* low-cristobalite SiO₂ (101) facet terminated by single silanols at 4.9/nm², C atom (in C2H7NOSb; bonded to 3 H and N; C-N 1.46 Å) of the adsorbed product of the step O-Sb(NMe2)2* + H2O → O-Sb(NMe2)(OH)* + HNMe2 (earlier: Sb(NMe2)3 binds at O-H and loses NMe2 as HNMe2), coverage 0.61 per nm²: HSE06 ΔSCF on r2SCAN+rVV10 geometries (remark: not checked against measurements; the product may have lower forms; less sure, as electrons probably drifted into a level that the hole pulls down) core-level C 1s binding-energy shift (relative to C bonded to 3 H and N in gaseous Sb(NMe2)3) 0.52 eV
* hydroxylated α-Al2O3(0001), with 15.3 bridging OH per nm², C atom (in a molecule with no bond to the surface; bonded to 2 H, N and C; one of 4 alike) of intact adsorbed SiH2(NEt2)2, coverage 0.73 per nm²: PBEsol ΔSCF on r2SCAN+rVV10 geometries (remark: not checked against measurements) C 1s CLS relative to the free SiH2(NEt2)2 molecule, C bound to 2 H, N and C -1.13 eV
* clean m-HfO₂(1̄11), C atom (bonded to 3 H and S) of intact adsorbed MeSH, coverage 0.76 per nm²: PBEsol ΔSCF on r2SCAN+rVV10 geometries (remark: not checked against measurements; at best metastable, as a reacted form is lower) core-level C 1s binding-energy shift (relative to C bonded to 3 H and S in gaseous MeSH) -0.73 eV
* clean Cu(111), C atom (bonded to 2 H and 2 C; one of 2 alike) of intact adsorbed trimethyl(pyrrolidino)silane, coverage 0.67 per nm²: r2SCAN ΔSCF on r2SCAN+rVV10 geometries (remark: not checked against measurements) core-level C 1s binding-energy shift (relative to C bonded to 2 H and 2 C in gaseous SiMe3(NC4H8), after adding the adsorbate-free surface's work function) -0.83 eV, initial-state part of the C 1s shift (relative to C bonded to 2 H and 2 C in gaseous SiMe3(NC4H8), after adding the adsorbate-free surface's work function) 1.22 eV, final-state (screening) part of the C 1s shift (relative to C bonded to 2 H and 2 C in gaseous SiMe3(NC4H8), after adding the adsorbate-free surface's work function) -2.05 eV